compound & symmetry & system & lab value & method & remark & result \\
\hline
LaAu$_2$Si$_2$ & I4/mmm & - & - & DFT-HSE06 & - & electronic density of states near the Fermi level (within about 0.2 eV) 0.208 states/eV per atom \\
BaSrCaFeS$_6$ & F$\bar{4}$3m & - & - & optB88-vdW+SOC & - & electronic density of states near the Fermi level (within about 0.2 eV) 0.804 states/eV per atom; maximum spin magnetic moment on a single atom 1.984 μ_B; maximum absolute m$_{orb}$ over all atomic sites 0.056 μ_B \\
Nb2Ta & C2/m & +1% uniaxial strain along [100] & - & DFT (LDA) & - & electronic density of states near the Fermi level (within about 0.2 eV) 1.384 states/eV per atom; ⟨v$_F$⟩ 4.821 10⁵ m/s; elastic strain energy 0.421 meV/atom; σ$_{uniaxial}$ (tensile > 0) 1.000 GPa \\
ScTa$_3$Nb$_4$ & P4/mmm & - & - & DFT (LDA) & - & electronic density of states near the Fermi level (within about 0.2 eV) 1.517 states/eV per atom \\
PtPdTe3S & P3m1 & - & - & BEEF-vdW & - & electronic density of states near the Fermi level (within about 0.2 eV) 0.532 states/eV per atom \\
Ag$_5$Sn & R32 & on the lattice of Pd5Sn & - & vdW-DF3-opt2 & - & electronic density of states near the Fermi level (within about 0.2 eV) 0.239 states/eV per atom \\
Pt$_2$Ag & I4/mmm & - & - & DFT-r2SCAN & - & electronic density of states near the Fermi level (within about 0.2 eV) 1.105 states/eV per atom; ⟨v$_F$⟩ 3.518 10⁵ m/s; Drude ħω_p (rms average over x, y and z) 6.024 eV; ω$_p$ (basal plane) 6.722 eV; unscreened plasma frequency along c 4.300 eV; product of resistivity and electron mean free path, averaged over directions 7.056 10⁻¹⁶ Ω m² \\
TaNb$_2$CN$_2$ & Amm2 & - & - & rMS-RPBEl & - & electronic density of states near the Fermi level (within about 0.2 eV) 0.447 states/eV per atom \\
LaPd$_2$Ga$_3$ & P6/mmm & - & - & DFT-HSE06 & - & electronic density of states near the Fermi level (within about 0.2 eV) 0.333 states/eV per atom \\
SrRu2GeAs & I4mm & +1% biaxial strain in the (001) plane & - & v2-sregTM & - & electronic density of states near the Fermi level (within about 0.2 eV) 0.491 states/eV per atom \\
Hf3ZrCN2 & I4mm & - & - & optB88-vdW & - & electronic density of states near the Fermi level (within about 0.2 eV) 0.498 states/eV per atom \\
MgLaNi$_2$P$_2$ & P$\bar{3}$m1 & -1.5% biaxial strain in the (11-20) plane & - & LAK & - & electronic density of states near the Fermi level (within about 0.2 eV) 0.449 states/eV per atom \\
LaYInGa & P4mm & - & - & WC+SOC & - & electronic density of states near the Fermi level (within about 0.2 eV) 0.635 states/eV per atom; ⟨v$_F$⟩ 3.652 10⁵ m/s \\
Ba$_2$TiMnSe$_6$ & P$\bar{3}$m1 & +2.25% biaxial strain in the (0001) plane, other dimensions held & - & r²SCAN+SOC & not the ground state & electronic density of states near the Fermi level (within about 0.2 eV) 0.203 states/eV per atom; maximum spin magnetic moment on a single atom 3.306 μ_B; maximum absolute m$_{orb}$ over all atomic sites 0.028 μ_B \\
AlRuGa & Pmmm & - & - & SOGGA & - & electronic density of states near the Fermi level (within about 0.2 eV) 0.360 states/eV per atom; ⟨v$_F$⟩ 8.182 10⁵ m/s; G$_{VRH}$ 77.02 GPa; Hill Young's modulus E$_H$ 197.0 GPa; Drude ħω_p (rms average over x, y and z) 6.558 eV; product of resistivity and electron mean free path, averaged over directions 10.04 10⁻¹⁶ Ω m² \\
Mn$_4$InAl & Cmmm & - & - & r²SCAN+rVV10 & - & electronic density of states near the Fermi level (within about 0.2 eV) 0.917 states/eV per atom \\
TiW$_2$RuN$_4$ & P$\bar{3}$m1 & - & - & DFT-r2SCAN & - & electronic density of states near the Fermi level (within about 0.2 eV) 0.614 states/eV per atom \\
Sc$_3$YO & Pm$\bar{3}$m & at 0.5 GPa & - & DFT-r2SCAN & - & electronic density of states near the Fermi level (within about 0.2 eV) 1.614 states/eV per atom \\
Ca2CuO3 & Immm & - & - & TPSS & - & electronic density of states near the Fermi level (within about 0.2 eV) 0.118 states/eV per atom \\
GaAl3N3As & Pm & +1.6% uniaxial strain along [100] & - & DFT (LDA) & - & electronic density of states near the Fermi level (within about 0.2 eV) 0.076 states/eV per atom; elastic strain energy 2.432 meV/atom; σ$_{uniaxial}$ (tensile > 0) 3.848 GPa \\
Ga4N3As & P3m1 & +3% uniaxial strain along [1-100], other dimensions held & - & DFT-r2SCAN & - & electronic density of states near the Fermi level (within about 0.2 eV) 0.074 states/eV per atom; elastic strain energy 8.427 meV/atom; σ$_{uniaxial}$ (tensile > 0) 6.562 GPa \\
BaRuFeO$_6$ & P312 & - & - & DFT-PBEsol & doubtful & electronic density of states near the Fermi level (within about 0.2 eV) 0.418 states/eV per atom; maximum spin magnetic moment on a single atom 1.688 μ_B \\
Nb$_3$Co$_2$Cu & P$\bar{3}$m1 & +2% uniaxial strain along [11-20] & - & DFT-r2SCAN & - & electronic density of states near the Fermi level (within about 0.2 eV) 0.831 states/eV per atom; elastic strain energy 3.517 meV/atom; σ$_{uniaxial}$ (tensile > 0) 3.888 GPa \\
CaF2-type platinum dialuminide & - & -2.4% uniaxial strain along [001] & - & LAK & - & electronic density of states near the Fermi level (within about 0.2 eV) 0.377 states/eV per atom; ⟨v$_F$⟩ 10.31 10⁵ m/s; elastic strain energy 3.154 meV/atom; σ$_{uniaxial}$ (tensile > 0) -2.462 GPa \\
TaWN$_2$ & Cmc2$_1$ & - & - & DFT (LDA) & - & electronic density of states near the Fermi level (within about 0.2 eV) 0.407 states/eV per atom \\
IrCu$_2$Al$_3$ & P$\bar{3}$m1 & - & - & HSE03+SOC & - & electronic density of states near the Fermi level (within about 0.2 eV) 0.226 states/eV per atom \\
Ti$_6$AlSb$_2$ & P$\bar{6}$2m & on the lattice of Ti6SnSb2 & - & vdW-DF-C09 & - & electronic density of states near the Fermi level (within about 0.2 eV) 0.513 states/eV per atom \\
Ru2Ti2CN & Pm & - & - & DFT-PBEsol & doubtful: it relaxed to a cell whose proportions differ from the given one's by over 8% & electronic density of states near the Fermi level (within about 0.2 eV) 0.708 states/eV per atom; G$_{VRH}$ 105.9 GPa; Hill Young's modulus E$_H$ 279.5 GPa; Drude ħω_p (rms average over x, y and z) 2.629 eV; product of resistivity and electron mean free path, averaged over directions 16.20 10⁻¹⁶ Ω m²; ν (Hill average) 0.320 \\
AgZr4InC2 & P-6m2 & - & - & DFT-HSE06 & - & electronic density of states near the Fermi level (within about 0.2 eV) 0.490 states/eV per atom \\
Ni$_2$WCu & P4/mmm & - & - & DFT-PBEsol & - & electronic density of states near the Fermi level (within about 0.2 eV) 0.554 states/eV per atom; ⟨v$_F$⟩ 4.219 10⁵ m/s; G$_{VRH}$ 94.49 GPa; Hill Young's modulus E$_H$ 249.2 GPa; single-crystal elastic constant C11 382.9 GPa; single-crystal elastic constant C12 141.2 GPa \\
B2 cobalt monoaluminide & Pm$\bar{3}$m & +1.2% shear strain between [110] and [001] & - & vdW-DF-cx & - & electronic density of states near the Fermi level (within about 0.2 eV) 0.495 states/eV per atom; ⟨v$_F$⟩ 3.064 10⁵ m/s; elastic strain energy 0.767 meV/atom; shear stress component 1.805 GPa \\
monostrontium ruthenate (SrRuO$_3$) & Imma & - & SrRuO3 (perovskite, Pnma): ordered moment = 1.4 μB (for Ru, neutron diffraction) & AM05 & - & electronic density of states near the Fermi level (within about 0.2 eV) 0.533 states/eV per atom; spin polarization P close to the Fermi level -15.51 %; maximum spin magnetic moment on a single atom 1.202 μ_B \\